When an adsorbed Os monomer on ML 1T-PtSe$_2$ is calculated with r2SCAN+rVV10 (remark: may depend on the cell and k-mesh; functionals disagree on its spin), the distance to the nearest Se atom (at the easiest hop's saddle) is 2.34 Å, the height above the clean surface's outermost atom (at the easiest hop's saddle) is 1.40 Å, the Bader charge (at the easiest hop's saddle) is 0.24 e and the magnitude of its Hirshfeld spin moment (at the easiest hop's saddle) is 1.94 μB.